[HSE06] near-interface V_Si in a SiO₂/Si₀.₇₅Ge₀.₂₅(001) stack (Si₀.₇₅Ge₀.₂₅ strained to Si), d_int = 0.9 Å in Si₀.₇₅Ge₀.₂₅ (interface #1), 1NN shell: 2 O, 2 Si (remark: one site in one model; one charge is only metastable; the defect moves or rebonds away from this site; includes a wider rearrangement of the stack; its rebonding leaves an atom further out short of a bond; this method missed its lab check): E_t − E_v (-1/-2), Si₀.₇₅Ge₀.₂₅ = 1.06 eV, thermodynamic transition level (-1/-2), energy below the conduction band edge of Si₀.₇₅Ge₀.₂₅ = -0.15 eV, -1/-2 CTL referenced to the VBM of amorphous SiO₂ = 4.81 eV, E_C − E_t (-1/-2, a-SiO₂) = 2.67 eV
[HISS] Pt_Si–H near the interface of HfO₂/SiO₂ on Si₀.₇₅Ge₀.₂₅(001) biaxially strained to Si, depth 3.1 Å in Si₀.₇₅Ge₀.₂₅ from interface 1, upper Si₀.₇₅Ge₀.₂₅(001)/SiO₂ interface (remark: one site in one model; not checked against measurements): E_t − E_v (+1/0), Si₀.₇₅Ge₀.₂₅ = 0.06 eV, E_t − E_v (0/-1), Si₀.₇₅Ge₀.₂₅ = 0.38 eV
[HISS] S on Si's site near the interface of pseudomorphic Si0.75Ge0.25 on Si(001), 2.1 Å from interface 1 into the Si, bonded to 4 Si atoms (remark: one site in one model; the same calculation in HSE06 missed its lab check): E_t − E_v (+2/+1), Si₀.₇₅Ge₀.₂₅ = 0.34 eV, E_t − E_v (+1/0), Si₀.₇₅Ge₀.₂₅ = 1.02 eV